FePtSbO6 (P-31c) was studied in r2SCAN+U, where its computed least direct gap equals 1.63 eV and its computed band gap with spin-orbit coupling equals 1.54 eV.
Within r2SCAN meta-GGA, orthorhombic SrDy2O4 (Pnma, orthorhombic) is found to have a rms displacement along one axis at 0 K (Sr) of 0.040 Å, a rms displacement along one axis at 0 K (Dy) of 0.030 Å and a rms displacement along one axis at 0 K (O) of 0.057 Å.